{"formula": "monoclinic GeSb2Se2Te2", "sg": "Cm", "xc": "MACE-MPA-0 (machine-learned potential)", "remark": "doubtful: it includes the strain energy of another functional's geometry", "formation energy [eV per atom]": -0.16}